Calculated properties

Q: What does scalar-relativistic r2SCAN give for a neutral Cr atom interacting with a neutral Y atom in vacuum (state: lowest found, ratio: interaction energy / unscreened nuclear repulsion energy) (remark: not checked against measurements)?
A: The screening function (0.6 Å apart) is 0.0395, the screening function (0.7 Å apart) is 0.0272, the screening function (0.8 Å apart) is 0.0181, the screening function (0.9 Å apart) is 0.0120, the screening function (1 Å apart) is 0.00820 and the screening function (1.1 Å apart) is 0.00553.